DFT results

transition-state theory on HSE06-D3(BJ)//r2SCAN+rVV10 predicts that the reaction Ru(chd)(CO)2* + H2 → RuH(CO)2(chd·H)* (and then RuC8H10O2 leaves to the gas) on methylated amorphous SiO2 (a model of SiOCH), with 2.8 Si-CH3 and 1.4 OH per nm², carrying the product of Ru(chd)(CO)3 → Ru(chd)(CO)2* + CO (1.45 nm² surface unit cell, gas-phase pressure of 10 Pa) (remark: not checked against measurements; one patch of a glass that a learned potential made; the slab may have a lower form) has a log10 of the rate constant of the reaction from the adsorbed state in s⁻¹ (250 °C) of 6.9.
GGA-PBEsol gives aluminum-doped wurtzite Ga₀.₇₅Sc₀.₂₅N (50% of cation sites) (fully relaxed, single Al₂₄Sc₁₂Ga₁₂N₄₈ SQS) (remark: not checked against measurements) a longitudinal sound speed along c at open circuit of 8.24 km/s.
PBE0-D3(BJ)//ωB97X-D3(BJ) gives the gas-phase dissociative ionization e⁻ + HfF3(NMe2) → HfF3 + NMe2⁺ + 2 e⁻ (remark: not checked against measurements; a ground state's spin is unsure; the ion is taken intact, though it has a lower isomer) a thermochemical threshold energy at 0 K of 12.66 eV.
B2GP-PLYP-D3(BJ)//ωB97X-D3(BJ) predicts that gaseous HfCl2Br⁻ (singlet, anion of: bromodichlorohafnium) has an electronic energy of the triplet relative to the singlet of 0.53 eV.
ωB97M-V//ωB97X-D3(BJ) predicts that the gas-phase ion-pair formation e⁻ + WClBr4 → WBr4⁺ + Cl⁻ + e⁻ (remark: not checked against measurements) has a thermochemical threshold energy at 0 K of 6.96 eV.
transition-state theory on optB88-vdW//r2SCAN+rVV10 predicts that bis(ethylcyclopentadienyl)ruthenium adsorbed on a full inhibitor layer of benzaldehyde (bound by benzaldehyde → C7H5O* + ½ H2; 2.5 per nm²), less one molecule per cell, on bare Ru(0001) (1.57 nm² cell) (remark: not checked against measurements; with estimated vibrations) has a Arrhenius activation energy of molecular desorption (250 °C) of 1.23 eV, a log10 of the rate constant of molecular desorption in s⁻¹ (150 °C) of 3.6, a log10 of the rate constant of molecular desorption in s⁻¹ (250 °C) of 6.4 and a log10 of the rate constant of molecular desorption in s⁻¹ (350 °C) of 8.3.
r2SCAN+rVV10 gives a free-standing (001) slab of tetragonal (P42/nmc) Hf₀.₅Zr₀.₅O₂ with 3 cation layers (indices in the a, b, c = 3.6, 3.6, 5.2 Å setting, Hf/Zr alternating plane by plane, adsorbate-free) (remark: not checked against measurements) a mean bond length of O bound to 2 cations (at the surface) of 2.02 Å, a mean Bader charge of O bound to 2 cations (at the surface) of -1.27 e, a mean bond length of O bound to 4 cations (at the surface) of 2.25 Å, a mean Bader charge of O bound to 4 cations (at the surface) of -1.33 e, a mean bond length of O bound to 3 cations (at the surface) of 2.16 Å and a mean Bader charge of O bound to 3 cations (at the surface) of -1.33 e.
rev-vdW-DF2//r2SCAN+rVV10 predicts that the reaction 1/2 H2(g) → H(surface) on H/Cu(111) with 18.2 H atoms nm⁻² adsorbed on the originally clean surface (0.66 nm^2 surface supercell) (remark: r2SCAN+rVV10 missed its lab check) has a mean reaction energy (from zero up to this coverage) of -0.09 eV and a mean reaction energy (from 13.7 per nm² up to this coverage) of 0.16 eV.
rev-vdW-DF2 predicts that adsorbed SiHI₃ on Si–Ti-terminated C54-TiSi₂(131) (lattice constants ordered a < b < c) (remark: this method missed its lab check; an adsorbate has partly split; some starts fell apart, so it may be short-lived) has an adsorption energy (negative if bound) of -2.63 eV and a formation energy (against HI(g), SiH4(g) and H2(g)) of -4.64 eV.
r2SCAN on HSE06 geometries gives an iron-for-hafnium substitution in monoclinic hafnium oxide (charge -1, spin 5/2, about C1 symmetry, nucleus: O with 3 Hf at 2.13 to 2.24 Å and 1 Fe at 2.17 Å, 2.17 Å from the atom with the most spin) a quadrupole coupling eQVzz/h of ¹⁷O of -1.12 MHz and a net spin on the atom (in its Voronoi cell) of 0.082 electrons.
r2SCAN meta-GGA gives near-interfacial V_O in an amorphous HfO₂/InGa₃Zn₂O₈ bilayer, both layers amorphous (distance to interface 1 = 2.5 Å, in a-InGa₃Zn₂O₈, nearest neighbors 2 × Ga, 1 × In) (remark: one site in one model; one charge is only metastable; the glass itself may hold the carrier; includes a wider rearrangement of the stack; not converged with the cell's size; a lower structure may be missing; the same calculation in HSE06 missed its lab check) a transition level above valence band of amorphous InGa3Zn2O8 (+2/+1) of 2.27 eV.
r2SCAN + T-matrix and Boltzmann transport predicts that a germanium-for-arsenic substitution in zinc-blende indium arsenide (F4̄3m, cubic) (charge -1, defect conc. 1E20 cm-3, w/o free-carrier scattering) (remark: this method missed its lab check on dopants that give free carriers; the defect's scattering is probably a little low; the change in the bonds probably reaches beyond the atoms calculated; the host's gap nearly or wholly closes in this functional) has a lattice thermal conductivity at 300 K (with only the defect's force-constant change) of 21.5 W/(m K).
PBEsol (partly with r2SCAN force constants) + T-matrix and Boltzmann transport predicts that a zirconium-for-silicon substitution in 4H-silicon carbide (1×10²⁰ cm⁻³ neutral defects on silicon k sites in 4H) (remark: the same calculation in r2SCAN missed its lab check; from a small supercell, whose images affect the defect strongly) has a mean phonon-defect scattering rate (2 THz) of 1.3 ns⁻¹, a mean phonon-defect scattering rate (3 THz) of 17 ns⁻¹, a mean phonon-defect scattering rate (4 THz) of 390 ns⁻¹, a mean phonon-defect scattering rate (6 THz) of 110 ns⁻¹, a mean phonon-defect scattering rate (8 THz) of 85 ns⁻¹ and a mean phonon-defect scattering rate (12 THz) of 69 ns⁻¹.
r2SCAN meta-GGA gives yttrium-doped wurtzite GaN (41.7% of cation sites) (fully relaxed, single Ga₂₈Y₂₀N₄₈ SQS) (remark: not checked against measurements) a static permittivity perpendicular to c (at fixed strain) of 12.30 and a static permittivity along c (at fixed strain) of 15.32.
HSE06 on r2SCAN+rVV10 geometries predicts that perovskite SrZrO3 ((110) film at -2% biaxial strain, space group Pnma) (remark: not checked against measurements) has a computed band gap of 5.48 eV.
r2SCAN+rVV10 predicts that vacancy-compensated layered hexagonal Al₀.₇₅Sc₀.₂₅N (buckling fixed at zero, 18.8 cation% Zn, 6.25% of N sites vacant) (fully relaxed, single Al₂₇Sc₁₂Zn₉N₄₅ SQS) (remark: the same calculation in HSE06 missed its lab check) has a computed band gap (counting any defect levels) of 1.20 eV.
rev-vdW-DF2//r2SCAN+rVV10 predicts that the reaction RuO4 → RuO3* + O* (dissociative adsorption) on Al(111) clean surface (periodic surface cell, 1.10 nm²) (remark: not checked against measurements; other bonds change too) has a reaction energy (from the separated reactants to the product) of -10.23 eV.
r2SCAN+rVV10//rev-vdW-DF2 predicts that an AlFI₂ adsorbate on γ-phase TiAl(110) with Al termination (remark: the same calculation in rev-vdW-DF2 missed its lab check on binding energies; some starts fell apart, so it may be short-lived; the slab's lower magnetic state isn't used) has a harmonic free energy of adsorption at 10 Pa (200 °C) of -1.18 eV, a harmonic free energy of adsorption at 10 Pa (300 °C) of -0.90 eV and a harmonic free energy of adsorption at 10 Pa (400 °C) of -0.63 eV.
CCSD(T)//ωB97X-D3(BJ) predicts that the gas-phase dissociative electron attachment e⁻ + MoH2Cl4 → MoH2Cl3⁻ + Cl (remark: not checked against measurements; a large triples correction; the neutral has a lower form) has a thermochemical threshold energy at 0 K of -0.71 eV.
ωB97X-D3(BJ) gives the gas-phase reaction Al(CH3CH(CH3)O)(CH3)2 + Si(OCH3)(OSiH3)3 → Al(CH3CH(CH3)O)(CH3O)(CH3) + Si(CH3)(OSiH3)3 (second reactant: a molecular model of a methoxy group; surface modeled: silica) a Al-O distance (new bond in the first product) of 1.69 Å, a Al-O Mayer bond order (new bond in the first product) of 1.16, a Hirshfeld charge on the Al in the first product of 0.64 e, a Si-C distance (new bond in the second product) of 1.84 Å, a Si-C Mayer bond order (new bond in the second product) of 1.22 and a Hirshfeld charge on the Si at the reaction site in the second product of 0.57 e.
HSE06 hybrid DFT gives an aluminum-on-nitrogen antisite defect in wurtzite aluminum nitride (charge +1, spin 3/2, about C3v symmetry, nucleus: Al with 4 N at 1.85 to 1.95 Å and 1 Al at 2.61 Å, 4.58 Å from the atom with the most spin, mean of 3 alike) a net spin on the atom (in its Voronoi cell) of 0.010 electrons, a net s spin on the atom (in its PAW sphere) of 0.002 electrons, a net p spin on the atom (in its PAW sphere) of 0.004 electrons and a net d spin on the atom (in its PAW sphere) of 0.002 electrons.
rev-vdW-DF2 gives the CH₂CCH* → CH₂C* + CH* step on the Ni/Si-terminated NiSi(010) slab (bulk axes ordered b < a < c) (remark: this method missed its lab check) an activation barrier from the adsorbed reactant of 1.70 eV.
transition-state theory on rev-vdW-DF2//r2SCAN+rVV10 gives the reaction O-H* + Mo(NMe2)4 → O-Mo(NMe2)3* + HNMe2 (Mo(NMe2)4 = tetrakis(dimethylamido)molybdenum) at a full inhibitor layer of acetylacetone (enol) (bound by Hacac + OH* → C5H7O2* + H2O; 3.6 per nm²) on amorphous Al2O3 with 7.2 OH per nm² (1.11 nm² cell, gas at 10 Pa) (remark: not checked against measurements; a surface atom is drawn up, over an unknown barrier; an unconfirmed saddle; one patch of a glass that a learned potential made; the slab has a lower form; with estimated vibrations) a Arrhenius activation energy of the reaction from the adsorbed state (250 °C) of 3.15 eV, a log10 of the rate constant of the reaction from the adsorbed state in s⁻¹ (250 °C) of -20.9, a log10 of the reverse rate constant in s⁻¹ (250 °C) of 5.2 and a log10 of the reaction probability per collision (250 °C) of -35.0.
RPBE gives the silicon vacancy defect at the (110)-oriented surface of CrB-type CaSi terminated by calcium atoms (lowest-energy termination, no surface reconstruction) (remark: the same calculation in r2SCAN missed its lab check on pure metals' adatoms; its lowest form is Ca vacancy plus Ca on Si's site; uses lower magnetic states in which it wasn't relaxed; this ideal face wouldn't be stable in equilibrium) a migration barrier (across [001]) of 1.46 eV, an activation energy of diffusion, formation plus migration (across [001], stoichiometric crystal at 300 °C) of 1.71 eV and a saddle-point energy relative to the unreconstructed defect (across [001]) of 1.23 eV.
r2SCAN+rVV10 predicts that Ta(110) has a d-band centre of top-layer Ta relative to the Fermi level of 1.23 eV.
rev-vdW-DF2 predicts that MoOI₂ adsorbed on the Mo (111) facet (remark: a bond is so stretched that an adsorbate may be little more than its pieces) has a zero-point energy change on adsorption of 0.02 eV, a net Bader charge on the adsorbate of -1.49 e, a work function change on adsorption (one adsorbate per 1.2 nm²) of -0.09 eV and a highest harmonic wavenumber of the adsorbate of 501 cm-1.
PW6B95-D3(BJ)//ωB97X-D3(BJ) gives the gas-phase conversion of MoO₂Cl₂ to MoO₂(SiCl₃)Cl via silylation by SiHCl₃ with release of HCl (remark: not checked against measurements; a species has a lower, rearranged form) a reaction enthalpy at 298 K of 113.1 kJ/mol.
transition-state theory on PBE0-D3(BJ) predicts that the gas-phase reaction ZrCp2Cl2 + NH3 → ZrCpCl2(NH2) + CpH (remark: not checked against measurements; the barrier from the reactants' complex may be much higher) has a log10 of the rate per molecule in s⁻¹ under 100 Pa of the co-reactant (200 °C) of -12.0, a log10 of the rate per molecule in s⁻¹ under 100 Pa of the co-reactant (300 °C) of -9.4 and a log10 of the rate per molecule in s⁻¹ under 100 Pa of the co-reactant (400 °C) of -7.6.
LAK on r2SCAN geometries gives an H atom (of a hydroxyl; nearest O at 0.973 and 2.35 Å; its O has Ga at 1.94 Å (which has 4 O), Zn at 2.19 Å (5 O), Zn at 2.31 Å (4 O)) at interstitial H (charge +1; as a hydroxyl; nearest metals Zn at 2.4 Å, Ga at 2.5 Å, In at 2.7 Å, Zn at 2.8 Å and Ga at 3.1 Å) in amorphous oxide with a metal composition of In:Ga:Zn = 2:1:1 (remark: such values missed their lab check, which had only other elements; a learned potential made the glass) a quadrupole coupling C_Q of ²H of 0.276 MHz and a field-gradient asymmetry η of 0.03.
transition-state theory on optB88-vdW//r2SCAN+rVV10 (no better than guessing on published processes) predicts that the initial uptake of MoOF4 after the inhibitor aniline (100 Pa; a layer with a one-molecule gap in each cell wherever it stays) on bare Mo(110) vs. amorphous Si₃N₄ (4.3 nm⁻² NH₂, 4.3 nm⁻² NH) (at 10 Pa precursor) (remark: r2SCAN+rVV10 missed its lab check on sticking probabilities; first steps on ideal surfaces, not a film's selectivity; one patch of a glass that a learned potential made; the slab has a lower form; this approach missed its lab check on selectivity; uptake on Mo(110) may be too high) has a log10 of the uptake rate on Mo(110) over that on Si3N4 (250 °C) of 0.0, a log10 of the uptake rate on Mo(110) over that on Si3N4 (400 °C) of 0.0 and a log10 of the uptake rate on Mo(110) over that on Si3N4 (550 °C) of 0.0.
GGA-PBEsol gives tetragonal Hf₀.₅Zr₀.₅O₂:Y,P (P42/nmc, 9.38% Y and 9.38% P relative to all cations) (fully relaxed, single Hf₁₃Zr₁₃Y₃P₃O₆₄ SQS) (remark: the same calculation in r2SCAN+rVV10 missed its lab check; a more distorted form of the stress-free monoclinic phase is lower; the tetragonal cell is distorted, and is tetragonal only on average) an energy relative to the monoclinic phase of -107.0 meV per formula unit.
B2GP-PLYP-D3(BJ)//ωB97X-D3(BJ) gives gaseous B(SiH3)3 (name: tris(silyl)borane) (remark: not checked against measurements) a vertical ionization energy of 9.86 eV, an adiabatic ionization energy (the cation is rearranged) of 8.62 eV, a vertical electron affinity of 1.48 eV, an adiabatic electron affinity of 1.88 eV and an anion vertical detachment energy of 2.22 eV.